First-principles data

1. LaRuSbO6 (space group P312), (11-20) surface, 7.9 Å film: DFT-HSE06 maximum local spin moment 1.331 μB